{"compound": "rutile titanium dioxide", "system": "vacancy–F defect pair (V_O–F_O)", "method": "HSE", "remark": "sensitive to the host's soft mode; F_O–v_O(+3) may not be converged; shallow levels aren't counted", "maximum stable charge [e]": 3}
{"compound": "Ca3SiO", "space_group": "Pnma", "system": "(010) surface, ending in half a plane of Ca over CaSi, from the bulk band edges", "method": "HSE", "remark": "The ionisation energy lies outside the usual range, so it may be wrong", "E_vac − E_VBM [eV]": 2.07}
{"compound": "MoW3S8 (0001) surface", "space_group": "P-6m2", "system": "top layer S, then W, S, S and Mo and, on the other side, top layer S, then W, S, S, W, S, S and Mo", "method": "r²SCAN+rVV10", "average surface energy [J/m²]": 0.20, "cleavage energy E_cl [meV/Å²]": 24.7, "isotropic part of the mean tensile surface stress [N/m]": 0.0}
{"compound": "ZrY5N6 (131) surface", "space_group": "C2/m", "system": "top layer N, then Y5ZrN4", "method": "r²SCAN", "vacuum work function [eV]": 1.88}
{"compound": "C10H18Cu2N4O10 (01-1) surface", "space_group": "P-1", "system": "top layer H, then H, half a plane of H and N, from the bulk band edges", "method": "HSE", "electron affinity [eV]": 2.28}
{"compound": "Ta3SiN (130) surface", "space_group": "Cmcm", "system": "top layer Si, then Ta", "method": "r²SCAN", "perpendicular relaxation of the outermost silicon atoms away from the slab's central plane [Å]": 0.09}
{"compound": "Hf2RhIrAs2", "space_group": "Pm", "system": "O on As's site, site 1a at 0.88 0 0.63", "method": "r²SCAN with HSE06 band edges", "remark": "further charges may be stable", "charge-state transition level (0/−) referenced to the VBM [eV]": 0.12, "charge-state transition level (0/−) under the CBM [eV]": 0.44}
{"compound": "K2UO4 (potassium uranate)", "space_group": "I4/mmm", "system": "vacancy on the O sublattice, crystallographic site 4e at (0, 0, 0.15), synthesis conditions most favoring the defect", "method": "r²SCAN with HSE06 band edges", "remark": "further charges may be stable", "formation energy at the VBM for charge state +2 [eV]": -3.44, "formation energy at the VBM for charge state +1 [eV]": -1.54, "formation energy at the VBM for charge state 0 [eV]": 1.28}